DFT (r2SCAN) gives ScTiRhPd (space group F-43m) an E_f of -0.76 eV/atom.

r2SCAN+rVV10 predicts that Sn4Se3I2 (space group P-3m1) has an E_f of -0.46 eV/atom.

DFT (r2SCAN) predicts that Li2Th5As2O8 (space group I4/mmm) has an E_f of -3.33 eV/atom.

DFT (r2SCAN) gives LiSrPt (space group Pnma) an E_f of -0.65 eV/atom.